a Ge dangling bond (backed by two Si and one Ge) with N in place of the Ge near the interface of SiO2 on relaxed Si0.75Ge0.25(001) (0.9 Å into the Si0.75Ge0.25 from interface 1) was studied in HISS (remark: one site in one model; one charge is only metastable; the same calculation in HSE06 missed its lab check), where its 0/-1 trap level above the Si₀.₇₅Ge₀.₂₅ valence band edge equals 1.62 eV, its 0/-2 trap level above the Si₀.₇₅Ge₀.₂₅ valence band edge equals 1.57 eV and its -1/-2 trap level above the Si₀.₇₅Ge₀.₂₅ valence band edge equals 1.53 eV.